GGA-PBEsol run on Ga2SiTe [#122] finished: electron effective mass = 0.15 m_e
SOGGA11 run on CdTe [#136] finished: static dielectric constant = 9.2 [experiment: CdTe (F-43m): static permittivity = 10.5 (single crystal, 293 K, chemically polished, infrared reflectivity)]
r2SCAN+D4+SOC run on Mg2CuAlSe4 [#121] finished: electron effective mass = 0.18 m_e
r²SCAN run on Cs5H3F2 [#12], +2.4% biaxial strain in the (001) plane finished: volume = 30.7 Å³/atom